Calculated properties

We ran PET-OMat-S (machine-learned potential) on cubic ZrPtNi4 in F-43m, No. 216 (under an applied pressure of 2.5 GPa) and found that its frequency of the lowest Γ-point optical mode (negative values denote imaginary frequencies) is 119.4 cm-1.

We ran PBEsol on monoclinic Fr4Ag3AuS4 in C2/m, No. 12 and found that its me* is 0.34 m₀.

We ran LDA on orthorhombic Cs2RbAgF4 in Immm, No. 71 (remark: doubtful: the cell and its end members may not have kept one structure) and found that its ΔH_mix relative to Cs3AgF4 (Immm) and Rb3AgF4 (Immm) is 16.25 meV per atom.

When hexagonal KSe in P6_3/mmc, No. 194 is calculated with r²SCAN, the formation energy is -1.11 eV atom⁻¹.

When Pt5Al3 in Cmmm is calculated with HSE06, the calculated band gap is 0.00 eV.

We ran PBEsol on monoclinic Ca6Se3O2 in C2/m, No. 12 (-1% biaxial strain parallel to (001)) and found that its calculated band gap is 0.00 eV.

When orthorhombic In3GaAl2Sb6 in Pmm2, No. 25 is calculated with SOGGA11-X, the calculated minimum direct band gap is 2.348 eV.

When orthorhombic BaSrHgAs2 in Cmc2_1, No. 36 is calculated with r2SCAN0+SOC, the atomic volume is 30.1 Å^3/atom.

When Ti3PdAg2 in P4/mmm is calculated with LDA, the calculated band gap is 0.00 eV.

When orthorhombic BAl3N3P in Amm2, No. 38 is calculated with PBEsol (remark: doubtful), the low-frequency dielectric constant is 10.6.

We ran PET-OMat-S (machine-learned potential) on cubic ZnSn2 in Fm-3m, No. 225 and found that its formation energy is 0.03 eV atom⁻¹.

When trigonal CsMgBiBr6 in P312, No. 149 is calculated with LDA, the me* is 0.89 m₀.

We ran evGW0@r2SCAN on monoclinic LiAgO2 in C2/c, No. 15 and found that its calculated band gap is 2.95 eV.

We ran optB86b-vdW on hexagonal Y3NiLi2Al3 in P-62m, No. 189 and found that its calculated band gap is 0.00 eV.

When orthorhombic HfNi4Ga in Cmmm, No. 65 is calculated with PBEsol, the atomic volume is 12.7 Å^3/atom.

We ran r2SCAN+D4 on CsRbGa2O4 in I-4 and found that its hole effective mass (harmonic mean over directions) is 2.359 m₀.

When orthorhombic TiNiB in Cmcm, No. 63 is calculated with r²SCAN, the crystallographic density Dx is 6.252 g/cc, the average nearest-neighbor distance is 2.094 Å, the lattice parameter along the a axis is 3.157 Å, the lattice parameter b is 13.12 Å, the c-axis length is 3.011 Å and the avg. NN distance at the Ti site (11 neighbors) is 2.448 Å.

We ran PBEsol on monoclinic SrSnAs in P2_1/m, No. 11 and found that its lattice parameter along the a axis is 4.276 Å, its lattice parameter b is 4.187 Å, its c-axis length is 9.685 Å, its crystallographic density Dx is 5.522 g/cc, its average nearest-neighbor distance is 2.926 Å and its average distance between As and its 2 nearest neighbours is 2.532 Å.

We ran PBEsol on NbAs2 in P6422 and found that its DOS within ~0.2 eV of EF is 0.538 states/eV per atom.

When tetragonal MoPt2Co in P4/mmm, No. 123 is calculated with SevenNet-l3i5 (machine-learned potential), the atomic volume is 14.4 Å^3/atom.

We ran WC on orthorhombic ordered In0.5Ga0.5As in Cmmm, No. 65 and found that its atomic volume is 27.0 Å^3/atom.

We ran PBEsol on tetragonal VWAl in I4mm, No. 107 and found that its atomic volume is 14.6 Å^3/atom.

When tetragonal Mo2RuNi in P4/mmm, No. 123 is calculated with HSE06, the atomic volume is 13.5 Å^3/atom.

When orthorhombic Lu2Ni2Al in Immm, No. 71 is calculated with PBEsol, the formation energy is -0.58 eV atom⁻¹.